r²SCAN predicts that the Mössbauer signal from 193Ir nuclei in tetragonal IrZn₃ (#139) has an electric quadrupole splitting at the iridium nucleus of -0.48 mm/s, an iridium electric field gradient (Vzz) of -3.12 ×10²¹ V/m² and a η of the EFG at Ir of 0.00.
r²SCAN with spin–orbit coupling predicts that tetragonal Ti₅Fe₄Ag (#123) has a MAE density of -0.16 MJ/m³ and an E_MAE of -0.034 meV per magnetic atom.
r²SCAN predicts that cubic Sr₃LaAu₄ (#229) has a gold electric field gradient (Vzz) of -2.82 ×10²¹ V/m².
r²SCAN with spin–orbit coupling gives n-type conduction in tetragonal YTe₂ (#129) (remark: The undoped crystal's own electrons and holes change the coefficient by 10 μV/K or more up to 10²¹ per cm³ at 300 K, up to 10²¹ at 600 K and up to 10²¹ at 900 K, and the second set's often at heavier doping and lower temperature too. Those values, of which some even have their sign reversed, hang on the overlap, and on giving electrons and holes the same relaxation time. r2SCAN can close a real gap) a thermoelectric power (TEP) at 600 K with doping of 1e+18 per cubic centimetre of 2 μV K⁻¹, a thermoelectric power (TEP) at 600 K with doping of 1e+19 per cubic centimetre of 2 μV K⁻¹ and a thermoelectric power (TEP) at 600 K with doping of 1e+20 per cubic centimetre of 2 μV K⁻¹.
r²SCAN predicts that Fe3PtAs8 (P2/m) has a Bader volume averaged over Fe sites of 11.0 Å3, a Bader volume averaged over Pt sites of 18.3 Å3 and a Bader volume averaged over As sites of 18.3 Å3.
r²SCAN with spin–orbit coupling predicts that orthorhombic ZrFe₁₀Si₂ (#71) has an orbital moment μL of Zr for b-axis magnetisation of -0.018 μB, an orbital moment μL of Si for b-axis magnetisation of -0.001 μB, a zirconium orbital moment m_orb for S ∥ a of -0.021 μB and a silicon orbital moment m_orb for S ∥ a of -0.003 μB.
HSE06 with spin–orbit coupling gives holes in monoclinic BiTeSe₃ (#11) a thermoelectric power (TEP) at 900 K with doping of 1e+18 per cubic centimetre of -2 μV K⁻¹, a thermoelectric power (TEP) at 900 K with doping of 1e+19 per cubic centimetre of -2 μV K⁻¹ and a thermoelectric power (TEP) at 900 K with doping of 1e+20 per cubic centimetre of -2 μV K⁻¹.
r²SCAN+rVV10 and r²SCAN predicts that AlBS3 (Cmc21) has a m* (hole polaron) of 1.8 mₑ.
r²SCAN gives orthorhombic Zr₃NiIr₂In₂Al (#38) an iridium electric field gradient (Vzz) of 41.2 ×10²¹ V/m² and a η of the EFG at Ir of 0.34.
r²SCAN with spin–orbit coupling gives monoclinic Cu₃V₄S₈ (#8) a MAE density of 0.0081 MJ/m³ and an E_MAE of 0.0032 meV per magnetic atom.
r²SCAN predicts that orthorhombic La₂PtSi (#38) has a platinum electric field gradient (Vzz) of 36.9 ×10²¹ V/m² and a η of the EFG at Pt of 0.15.
r²SCAN gives Ba2AuIn3 (Cm) a gold electric field gradient (Vzz) of 19.9 ×10²¹ V/m², a η of the EFG at Au of 0.07, an absolute value of the nuclear quadrupole coupling constant of gold of 263 MHz and a highest NQR transition frequency for Au of 131 MHz.
r²SCAN predicts that CaVOS2 (C2/m) has a η of the EFG at Ca of 0.48 and a η of the EFG at O of 0.20.
r²SCAN with spin–orbit coupling predicts that orthorhombic Y₂Co₃ (#71) has a MAE density of 0.50 MJ/m³ and an E_MAE of 0.092 meV per magnetic atom.
r²SCAN with HSE06 band edges predicts that the Ba self-interstitial in trigonal BaSb₂O₆ (#162) (at the allowed chemical potentials that minimize its formation energy) (remark: further charges may be stable) has a formation energy with the Fermi level at midgap of 0.47 eV.
r²SCAN gives monoclinic Cu₂ZnSiTe₃S (#8) an rms displacement of Cu along the a axis at 298 K of 0.124 Å, a square root of the b-axis mean-square displacement of Cu at 298 K of 0.123 Å, a u_rms of Cu along c at 298 K of 0.122 Å, an rms displacement of Zn along the a axis at 298 K of 0.121 Å, a square root of the b-axis mean-square displacement of Zn at 298 K of 0.112 Å and a u_rms of Zn along c at 298 K of 0.119 Å.
r²SCAN gives monoclinic Ag₂HgGeS₄ (#7) a one-dimensional rms displacement of Ag atoms at 298 K of 0.193 Å, a one-dimensional rms displacement of Hg atoms at 298 K of 0.185 Å, a one-dimensional rms displacement of Ge atoms at 298 K of 0.108 Å and a one-dimensional rms displacement of S atoms at 298 K of 0.135 Å.
r²SCAN predicts that tetragonal Hf₃Mn₂Rh (#123) has a magnon bandwidth of 433 meV, a spin-wave stiffness coefficient of 1150 meV Å² and an exchange stiffness constant Aex of 3.3 pJ/m.
HSE predicts that a Cl atom occupying a S lattice site in orthorhombic TlGeS₂ (#62) (Wyckoff site 4c, atomic coordinates 0.01, 0.25, 0.92) has a (+1/-1) CTL above the VBM of 1.35 eV and a (+1/-1) CTL below the CBM of 0.76 eV.
r²SCAN gives orthorhombic Sm₃OsO₇ (#63) an osmium electric field gradient (Vzz) of 14.2 ×10²¹ V/m², a η of the EFG at Os of 0.49, an absolute value of the nuclear quadrupole coupling constant of osmium of 296 MHz and a highest NQR transition frequency for Os of 154 MHz.
r²SCAN gives Sc3IrZn3Ge2 (P-62m) an absolute value of the nuclear quadrupole coupling constant of iridium of 74.2 MHz and a highest NQR transition frequency for Ir of 37.1 MHz.
HSE predicts that a F atom occupying a S lattice site in orthorhombic Cu₂SiSeS₂ (#44) (remark: further charges may be stable) has a (+1/-1) CTL above the VBM of 1.18 eV and a (+1/-1) CTL below the CBM of 0.08 eV.
r²SCAN predicts that monoclinic Sr₂Al (#12) has an energy of cohesion of 2.56 eV/atom, an electronic DOS g(EF) of 0.50 per eV per atom, a γ_bare of 3.57 mJ/(mol K²) and a ρ_calc of 2.66 g/cm^3.
r²SCAN with HSE06 band edges gives the O self-interstitial in monoclinic BaTi₅O₁₁ (#14) (remark: further charges may be stable) a number of unpaired electrons in the +2 charge state of 2.